Task: estimate the r²SCAN result for RbBiF6 (rubidium hexafluorobismuthate) [R-3, no. 148].
Answer: formation energy -2.40 eV per atom

Task: estimate the r²SCAN result for Fe12As5 [R32, no. 155].
Answer: formation energy 0.00 eV per atom

Task: estimate the r²SCAN result for HBO2 (metaboric acid) [P212121, no. 19].
Answer: formation energy -1.97 eV per atom
In the lab, HBO2 (III, orthorhombic (α), Pnma) shows a formation enthalpy of -188.7 kcal/mol (298 K, solution calorimetry).

Q: What does r²SCAN+rVV10 give for S (sulfur) [R-3, no. 148]?
A: The formation energy is 0.04 eV per atom.
Experimentally, S (monoclinic, P21/c) has a formation enthalpy of 0.3 kJ/mol (298 K, relative to rhombic S).

Task: estimate the r²SCAN result for Ta3FeH8 [Pm-3m, no. 221].
Answer: formation energy -0.04 eV per atom

Task: estimate the r²SCAN result for K8Cu3O8 [P-1, no. 2].
Answer: formation energy -1.16 eV per atom

Task: estimate the r²SCAN+rVV10 result for Na(H2SO4)(HSO4) [P1].
Answer: formation energy -1.43 eV per atom

Q: What does r²SCAN give for CaNiGe [P4/nmm, no. 129]?
A: The formation energy is -0.56 eV per atom.

Q: What does PBE give for MgInAlS4 [I-4, no. 82]?
A: The formation energy is -1.00 eV per atom.

Task: estimate the r²SCAN result for Sc2GaAl [Cmcm, no. 63].
Answer: formation energy -0.50 eV per atom

Q: What does PBE give for NdMg3 [Pm-3m, no. 221]?
A: The formation energy is -0.06 eV per atom.

Q: What does HSE06 give for B2O2NH [Cc, no. 9]?
A: The formation energy is -1.73 eV per atom.

Task: estimate the r²SCAN+rVV10 result for TeSe2 [P-3m1].
Answer: formation energy 0.00 eV per atom

Q: What does PBE give for M-fergusonite terbium niobate?
A: The formation energy is -3.17 eV per atom.

Q: What does r²SCAN+rVV10 give for Li5BiI2 [R3m]?
A: The formation energy is -0.95 eV per atom.

Q: What does r²SCAN+rVV10 give for elpasolite Cs2NaScF6?
A: The formation energy is -3.64 eV per atom.

Q: What does r²SCAN give for CsUO3I [Cmcm, no. 63]?
A: The formation energy is -2.76 eV per atom.

Q: What does HSE06 give for Hg3Re2O8S2 [I213]?
A: The formation energy is -1.08 eV per atom.

Task: estimate the PBE result for TiVSb [P63/mmc, no. 194].
Answer: formation energy -0.11 eV per atom

Task: estimate the r²SCAN+U result for NiAl2GeO6 [R3].
Answer: formation energy -2.51 eV per atom

Task: estimate the HSE06 result for Ba2CuZn2Sb3 [P63/mmc, no. 194].
Answer: formation energy -0.72 eV per atom

Task: estimate the r²SCAN result for Ca2ScSi2 [P4/mbm, no. 127].
Answer: formation energy -0.54 eV per atom

Task: estimate the r²SCAN result for MnPd4Cu3 [Im-3m, no. 229].
Answer: formation energy -0.25 eV per atom

Q: What does r²SCAN give for ReMnGe3 [Pnc2]?
A: The formation energy is 0.05 eV per atom.